compound & system & method & remark & result \\
\hline
plasma-free ALD of Ru on Ru(0001) with Ru(CH2=CHCH=CH2)(C6H5C2H5) dosed first and N$_2$H$_4$ second & doses: 10 Pa for 2 s then 100 Pa for 10 s, with 5 s purges, PhEt: ethylbenzene & a mean-field microkinetic model on r²SCAN+rVV10//rev-vdW-DF2 (worse than guessing on published processes) & this model missed its lab check; the precursor already loosens a ligand as it lands; the model has no sink for the precursor's carbon, so any that stays limits growth; no growth of Ru, with solid C favoured; that may be false, as this functional puts deposition too far uphill & net GPC (Ru, 100 °C) 0.00 atoms/nm²; net GPC (Ru, 200 °C) 0.00 atoms/nm²; net GPC (Ru, 300 °C) 0.00 atoms/nm² \\
thermal ALD of RuSi on Ru/Si-terminated CsCl-type RuSi(110) from Ru(acac)2(CO)2, then SiHCl3, then H2 & doses: 10 Pa for 2 s then 100 Pa for 10 s then 100 Pa for 10 s, with 5 s purges, acac: acetylacetonate & a mean-field microkinetic model on rev-vdW-DF2 (worse than guessing on published processes) & this model missed its lab check; the model has no sink for the precursor's carbon, so any that stays limits growth; some by-products' volatility is assumed; saturation is unsure, as dense layers rebuild the surface; self-limited growth & net GPC (Ru, 400 °C) 0.40 atoms/nm²; net GPC (Si, 400 °C) 0.48 atoms/nm² \\